Simulation summary

Al4CO3Ti8 [P-3m1, #164] by DFT (r2SCAN) -> interband part of Im ε(ω) at a photon energy of 3 eV 12, interband part of Im ε(ω) at a photon energy of 5 eV 12
B1 INa by r2SCAN+rVV10 -> Bader partial charge averaged over Na sites 0.87 e, Bader partial charge averaged over I sites -0.87 e
Ca2F8Si [C2/m, #12] by DFT (r2SCAN) -> incompressibility 78 GPa
Bi2STe2 [R3m, #160] by r2SCAN+rVV10 shifted to the HSE06 gap -> refractive index in the long-wavelength limit 4.51, ε∞ 20.3, refractive index at 589 nm 6.46, long-wavelength refractive-index anisotropy 0.256, birefringence at a wavelength of 589 nm 0.625, direct optical absorption onset E_onset at 1 μm⁻¹ 1.35 eV
BaO6Sr2U [Pc, #7] by DFT (r2SCAN) -> splitting of the top two valence bands 0.00 eV
Br6Fr2GdK [Fm-3m, #225] by r2SCAN+rVV10 -> site-projected magnetic moment of Gd 6.96 Bohr magnetons
Ag8Pd [I4/mmm, #139] by DFT (r2SCAN) -> smallest silver–silver separation d_min 2.86 Å, minimum Pd–Ag interatomic distance 2.87 Å
Ni3Si [Pmmn, #59] by DFT (r2SCAN) -> average Bader volume of Ni 10.3 Å³, average Bader volume of Si 10.8 Å³
HfFeCoGa [F-43m] by DFT (r2SCAN) -> logarithmic volume derivative of the magnetic moment 2.41, K 139 GPa
CuMoPt4 [C2/m, #12] by DFT (r2SCAN) -> ratio of absorption cross-section to particle volume for a small sphere suspended in water at wavelengths of 400 to 700 nm 9.2 μm²/μm³, ratio of absorption cross-section to particle volume for a small sphere suspended in water at wavelengths of 700 to 1350 nm 2.7 μm²/μm³
Ag2BaS4V [I222, #23] by DFT (r2SCAN) -> magnetic moment per atom 0.1 μ_B/atom
CaRuSb [P4/nmm, #129] by DFT (r2SCAN) -> volume 23 A^3/atom